Crystal & Space group & Case & Functional & Remark & Highest phonon wavenumber at q = 0 (without LO–TO splitting) [cm-1] \\
\hline
tetragonal Ta$_2$Ti$_2$GeSi & P4mm & sheared by +0.75% between the [110] and [001] axes & r²SCAN & without LO-TO splitting & 420 \\
tetragonal Co$_2$NiAl & P4/mmm & -2% strain applied along the [110] axis & HSE & without LO-TO splitting & 349 \\
hexagonal Mo$_2$CuC & P6$_3$/mmc & - & GGA-PBEsol & without LO-TO splitting & 667 \\
B2 LiPd & - & biaxially strained by +3% in the (111) plane & DFT-LDA & without LO-TO splitting & 432 \\
hexagonal HfZrCGe & P$\bar{6}$m2 & - & MACE-MPA-0 (machine-learned potential) & without LO-TO splitting & 485 \\
Hg3S2Se & P31m & - & GGA-PBEsol & without LO-TO splitting & 270 \\
La5YAu4In2 & I4mm & on the lattice of La5YAu4Ag2 & r²SCAN & without LO-TO splitting & 152 \\
MoAs2 & C2/m & at 10 GPa & PET-OMAD-S (machine-learned potential) & without LO-TO splitting & 336 \\
PdSnF6 & R-3 & +0.75% biaxial strain in the (0001) plane & GGA-PBEsol & without LO-TO splitting & 509 \\
rhombohedral Pb$_4$ZnSe$_2$Te$_3$ & R3m & - & HSE & without LO-TO splitting & 148 \\
rhombohedral potassium hexafluoroplatinate(V) & R$\bar{3}$ & - & GGA-PBEsol & without LO-TO splitting & 618 \\
monoclinic Ca$_2$LaNbO$_6$ & C2/m & - & SevenNet-0 (machine-learned potential) & without LO-TO splitting & 709 \\
Be2Hg4TeSe5 & Cm & -3% biaxial strain in the (001) plane & r²SCAN & without LO-TO splitting & 519 \\
HfAg5 & P4/mmm & +2% biaxial strain in the (001) plane, other dimensions held & MACE-MPA-0 (machine-learned potential) & without LO-TO splitting & 131 \\
tetragonal MnAg$_2$AuS$_4$ & I$\bar{4}$2m & biaxially strained by +1% in the (001) plane & MACE-MPA-0 (machine-learned potential) & doubtful: it relaxed to a cell whose proportions differ from the given one's by over 8%; without LO-TO splitting & 340 \\
rhombohedral MoCu$_4$ & R$\bar{3}$m & lattice fixed to that of MoPd$_4$ & GGA-PBEsol & without LO-TO splitting & 163 \\
PbSi7C2Ge6 & Imm2 & +1.6% uniaxial strain along [001], other dimensions held & GGA-PBEsol & without LO-TO splitting & 615 \\
tetragonal HfRh$_4$Zn$_2$Si & P4/mmm & - & GGA-PBEsol & without LO-TO splitting & 295 \\
rhombohedral SrZnNBr & R$\bar{3}$m & - & DFT-LDA & without LO-TO splitting & 482 \\
rhombohedral InGa$_3$AsBi$_3$ & R3m & lattice fixed to that of InGa$_3$AsSb$_3$ & r²SCAN & without LO-TO splitting & 260 \\
Si2CSn & Fmm2 & - & r²SCAN & without LO-TO splitting & 685 \\
orthorhombic PbZnS$_2$ & Pmn2$_1$ & at 4 GPa & r2SCAN+rVV10 & without LO-TO splitting & 362 \\
NbPt2 & Immm & - & HSE & without LO-TO splitting & 200 \\
cubic WGe & P2$_1$3 & uniaxially strained by -4.5% along [111], zero transverse strain & GGA-PBEsol & without LO-TO splitting & 332 \\
tetragonal YPtAuAg & I$\bar{4}$m2 & uniaxially strained by +1% along [001], zero transverse strain & GGA-PBEsol & without LO-TO splitting & 191 \\
CuIn2AsSe2 & I-4m2 & +1.5% biaxial strain in the (001) plane & r²SCAN & without LO-TO splitting & 217 \\
Ga2Al2As3Sb & C2 & - & PET-OMAD-S (machine-learned potential) & without LO-TO splitting & 341 \\
tetragonal Al$_2$PAs & P$\bar{4}$m2 & at 4 GPa & r²SCAN & without LO-TO splitting & 444 \\
hexagonal germanium disulphide & P6$_3$mc & - & r2SCAN+D3(BJ) & without LO-TO splitting & 416 \\
cubic NbMo & Fd$\bar{3}$m & - & GGA-PBEsol & without LO-TO splitting & 259 \\
ScInN2 & R-3m & at 10 GPa & r²SCAN & without LO-TO splitting & 634 \\
tetragonal BaLa$_2$Cd & P4mm & - & HSE & without LO-TO splitting & 100 \\